First-principles data

With PBEsol, we obtain for ordered Mg0.5Hg0.5Se0.5Te0.5 (R3m, no. 160) (-4.5% uniaxial strain along [1-100], other dimensions held) a mean NN distance of 2.629 Å, a shortest Mg nearest-neighbour distance of 2.567 Å and a maximum distance from Mg to its first-shell neighbors of 2.776 Å.